First-principles data

crystal; space group; expt.; theory; Debye temperature (elastic) [K]
GaVC2; P63mc; -; GGA-PBEsol; 492.2
In2GaAsSb2; Imm2; -; MACE-MPA-0 (machine-learned potential); 201.1
Ag2BrCl; P4/mmm; -; GFN1-xTB (tight binding); 144.6
L12 PtAu3; -; -; CHGNet 0.3.0 (machine-learned potential); 99.74
Nb2MoN3; Cmcm; -; DFT-LDA; 732.8
HfVO4; P21/c; -; PET-OMat-S (machine-learned potential); 555.0
Al4As3Sb; Pmm2; -; PET-MAD-S 1.6 (machine-learned potential); 350.0
Al4N2SbP; Pm; -; MACE-MPA-0 (machine-learned potential); 427.3
CsRb3WSeO6; P3; -; PET-OMat-S+D3(BJ) (machine-learned potential); 145.1
HfV2TiO8; Pm; -; MACE-MPA-0 (machine-learned potential); 324.5
WMoSO3; Amm2; -; PET-MAD-S 1.6 (machine-learned potential); 485.7
Pb4SeS3; Pm-3m; -; MACE-MPA-0 (machine-learned potential); 195.8
MgCd3ZnTe5; R3m; -; GGA-PBEsol; 171.8
Ag4BrCl3; Pm-3m; -; GFN1-xTB (tight binding); 146.7
Cd4S3Te; Pmm2; -; Stillinger-Weber (force field); 281.0
2H-silicon carbide; P63mc; SiC (3C, F-43m): Debye temperature 1200 K (300 K); Tersoff (force field); 1135
Ba2SeS; P4/mmm; -; GGA-PBE; 225.6
Cd3Al2SnO8; Cm; -; MACE-MPA-0 (machine-learned potential); 375.9
SnGeSi4; Imm2; -; PET-MAD-S 1.6 (machine-learned potential); 406.9
YScN2; P4/mmm; -; GGA-PBE; 708.0
SnGe2SiO8; C2; -; MACE-MPA-0 (machine-learned potential); 320.7
In2Al2P3Sb; Amm2; -; PET-OMAD-S (machine-learned potential); 304.1
InGa2Al2As5; Cm; -; PET-OMAD-S (machine-learned potential); 303.8
AlIn2GaN4; Pm; -; GFN1-xTB (tight binding); 349.7